DFT results

According to PBEsol, substitutional Te on the As site (Te_As) in gallium(III) arsenide (sublattice concentration 1/16) has a lattice constant a of 5.738 Å, a mean distance from the doped site to its 4 nearest neighbours of 2.701 Å and a change in volume per atom of 2.580 %. According to PBEsol, Sn5SeTe4 (space group R-3m) has a lattice constant a of 4.402 Å, a lattice constant c of 53.77 Å, a density of 6.532 g/cm³, a mean distance to the nearest neighbour of 3.096 Å and a shortest distance between two atoms of 3.001 Å. At the rev-vdW-DF2 level, MoO6W (space group Pmc2_1, #26) shows a lattice constant a of 3.740 Å, a lattice constant b of 3.842 Å, a lattice constant c of 14.17 Å, a density of 6.128 g/cm³, a mean distance to the nearest neighbour of 1.788 Å and a mean spacing of the layers of 7.087 Å. According to PBEsol, InAlSb2 (space group P-4m2) has a lattice constant a of 4.487 Å and a lattice constant c of 6.323 Å. According to PBEsol, substitutional Fe on the Pd site (Fe_Pd) in Ni5Pd2Pt (space group P4/mmm, #123) (dopant: Fe, 25%) has a lattice constant a of 5.195 Å, a lattice constant c of 3.541 Å, a mean distance from the doped site to its 12 nearest neighbours of 2.531 Å and a change in volume per atom of -1.704 %. At the PBEsol level, substitutional O on the N site (O_N) (site 5 of 8) in Ge3N8Si3 (space group Cc, #9) (sublattice concentration 1/16) shows a lattice constant a of 8.037 Å, a lattice constant b of 13.83 Å, a lattice constant c of 5.841 Å, a mean distance from the doped site to its 3 nearest neighbours of 1.895 Å and a change in volume per atom of 1.445 %. According to PBE, substitutional Bi on the Se site (Bi_Se) in BaI2Li4Se2 (space group P4/mmm, #123) (sublattice concentration 1/8) has a lattice constant a of 4.903 Å, a lattice constant c of 11.74 Å, a mean distance from the doped site to its 4 nearest neighbours of 2.772 Å and a change in volume per atom of 2.143 %. According to r²SCAN, KPb2 (space group Fd-3m, #227) has a lattice constant a of 9.495 Å, a density of 7.038 g/cm³, a mean distance to the nearest neighbour of 3.550 Å and a mean distance from Pb to its 6 nearest neighbours of 3.357 Å. At the PBE level, InNaO6Si2 (space group C2/c, #15) shows a lattice constant a of 10.08 Å, a lattice constant b of 9.272 Å, a lattice constant c of 5.449 Å, a density of 3.970 g/cm³, a mean distance to the nearest neighbour of 1.756 Å and a β of the conventional cell of 107.6 °. As measured, InNaO6Si2 (C2/c) has a density of 4.13 g/cm³ (pyroxene, calculated from X-ray cell). At the PBEsol level, Ca2Cu (space group Pnma) shows a lattice constant a of 5.968 Å, a lattice constant b of 4.126 Å, a lattice constant c of 14.30 Å, a density of 2.711 g/cm³, a mean distance to the nearest neighbour of 2.807 Å and a shortest distance between two atoms of 2.476 Å. At the r2SCAN+rVV10 level, S2Se3Te3Ti4 (space group P3m1, #156) shows a lattice constant a of 3.536 Å and a lattice constant c of 26.19 Å. According to PBE+D3(BJ), Ga2SSe (space group R3m, #160) has a lattice constant a of 3.694 Å, a lattice constant c of 23.41 Å, a density of 4.512 g/cm³, a mean distance to the nearest neighbour of 2.418 Å and a mean spacing of the layers of 7.802 Å. At the PBEsol level, MgS3SeZn3 (space group Cm, #8) shows a lattice constant a of 14.37 Å, a lattice constant b of 3.891 Å, a lattice constant c of 6.725 Å, a density of 3.942 g/cm³, a mean distance to the nearest neighbour of 2.351 Å and a β of the conventional cell of 117.5 °. According to PBEsol, substitutional Ir on the Ru site (Ir_Ru) (site 1 of 2) in beta-ruthenium tetraphosphide (sublattice concentration 1/6) has a lattice constant a of 4.723 Å, a lattice constant b of 7.088 Å, a lattice constant c of 7.528 Å, a mean distance from the doped site to its 6 nearest neighbours of 2.378 Å and a change in volume per atom of 0.336 %. According to PBE, substitutional In on the Hg site (In_Hg) in HgKSb (space group P-6m2, #187) (sublattice concentration 1/8) has a lattice constant a of 4.914 Å, a lattice constant c of 5.384 Å, a mean distance from the doped site to its 3 nearest neighbours of 2.845 Å and a change in volume per atom of 1.181 %. At the PBEsol level, substitutional Zn on the Pt site (Zn_Pt) in Cu3Au-type Pt3Ti (sublattice concentration 1/24) shows a lattice constant a of 3.895 Å, a mean distance from the doped site to its 12 nearest neighbours of 2.748 Å and a change in volume per atom of -0.212 %.